Calculated properties

the reaction AlCl3* → AlCl2* + Cl* on Al/Co-terminated CoAl(110) precovered with 3.3 PF3 per nm², 0.91 nm² cell by rev-vdW-DF2 (remark: further bonds break past the saddle) -> transition-state Al–Cl bond length for the bond being broken 2.83 Å, ν‡ (magnitude of the imaginary frequency, fixed slab) 114 1/cm, transition-state net Bader charge of the adsorbate -0.38 e, zero-point vibrational energy correction to the forward reaction barrier -0.02 eV
the reaction AlClI* → AlI* + Cl* on Al/Cu-terminated θ-CuAl2(101) by rev-vdW-DF2 (remark: the surface itself rearranges) -> transition-state Al–Cl bond length for the bond being broken 2.89 Å, ν‡ (magnitude of the imaginary frequency, fixed slab) 51 1/cm, transition-state net Bader charge of the adsorbate -0.44 e, zero-point vibrational energy correction to the forward reaction barrier -0.01 eV